Simulation summary

According to GGA-PBEsol, BiScO3 (#161) (-1.5% biaxial strain parallel to (0001), zero out-of-plane strain) has a theoretical electronic band gap of 3.06 eV. According to GGA-PBEsol, Mg4Ta2S9 (#165) has a bulk elastic modulus of 75 GPa. At the HSE06@PBE level, ordered RuGe0.75Si0.25 (#146) ((0001) plane strained biaxially by -1.5%) (remark: doubtful: the k-points may have missed a band edge, or a crossing of bands) shows a theoretical electronic band gap of 0.36 eV. At the PET-OMat-S (machine-learned potential) level, wurtzite CdSe (#186) (remark: without LO-TO splitting) shows a maximum zone-center phonon frequency (no LO-TO splitting) of 174 cm-1.